| Crystal | Space group | Method | Calculated band gap [eV] |
|---|---|---|---|
| TiPt$_2$Al | Fm$\bar{3}$m, #225 | LDA (VWN) | 0.00 |